crystal & symmetry & system & theory & remark & result & experimental value \\
\hline
NaLiSiH$_6$ & F$\bar{4}$3m, No. 216 & +1% uniaxial strain along [111] & PBEsol+D3(BJ) & - & energy relative to the unstrained structure -0.031 meV/atom; σ$_{uniaxial}$ (tensile > 0) 0.577 GPa & - \\
α-quartz-type CO$_2$ & - & at 9 GPa & r2SCAN+D3(BJ)-ATM & - & enthalpy with the P6222 phase taken as zero -230.3 meV/atom & - \\
Zn$_2$SnSiO$_6$ & R3, No. 146 & - & MACE-MPA-0+D3(BJ) (machine-learned potential) & - & cell volume per atom 10.4 Å³ per atom & - \\
CSi$_7$ & Pm, No. 6 & -4.5% uniaxial strain along [100], other dimensions held & GGA-PBE & - & DOS near E$_F$ (about ±0.2 eV) 0.093 states/eV per atom; energy relative to the unstrained structure 29.59 meV/atom; σ$_{uniaxial}$ (tensile > 0) -12.09 GPa & - \\
GaAl$_3$Se$_6$ & Cm, No. 8 & - & mBJ & - & m$_e$* 0.19 m_0 & - \\
WReS$_2$Se$_2$ & - & two-dimensional crystal & GGA-PBE & - & DOS near E$_F$ (about ±0.2 eV) 0.487 states/eV per atom & - \\
PbGe$_7$ & P3m1, No. 156 & +1% uniaxial strain along [0001] & GGA-PBE & - & DOS near E$_F$ (about ±0.2 eV) 0.150 states/eV per atom; energy relative to the unstrained structure 0.828 meV/atom; σ$_{uniaxial}$ (tensile > 0) 1.057 GPa & - \\
Ge2ZrO6 & Immm & - & mBJ & - & calculated direct gap E$_g$,dir 2.663 eV & - \\
Ga$_5$AlAs$_6$ & R3, No. 146 & - & PET-MAD-S 1.6 (machine-learned potential) & without LO-TO splitting & highest Γ-point phonon frequency 349 cm-1 & - \\
Te$_2$SeO$_9$ & P$\bar{3}$m1, No. 164 & at 8 GPa & SCAN & doubtful & DOS near E$_F$ (about ±0.4 eV) 0.254 states/eV per atom & - \\
BaSr$_2$Hf$_3$O$_9$ & P4/mmm, No. 123 & - & r²SCAN & - & cell volume per atom 14.0 Å³ per atom & - \\
ZnSnS$_2$ & P$\bar{6}$m2, No. 187 & - & rev-vdW-DF2 & - & crystallographic density D$_x$ 3.771 g/cm³; mean nearest-neighbour distance 2.439 Å; lattice parameter a 3.835 Å; unit-cell edge length c 17.16 Å; mean bond length between the Zn site and its 3 nearest neighbours 2.240 Å & - \\
ZnTlGaO$_4$ & R3m, No. 160 & at 4.5 GPa & PET-MAD-S 1.6 (machine-learned potential) & - & cell volume per atom 11.9 Å³ per atom & - \\
fcc Ni & - & +0.8% uniaxial strain along [001] & RPBE & - & total magnetic moment per atom 0.61 μB/atom & unstrained Ni (Fm-3m): saturation moment per atom 0.6 μB (bulk) \\
MnNi2P & Fm-3m & - & DFT-LDA & - & total magnetic moment per atom 0.97 μB/atom & - \\
hcp Pd & P63/mmc & - & r²SCAN & without LO-TO splitting & highest Γ-point phonon frequency 214 cm-1 & - \\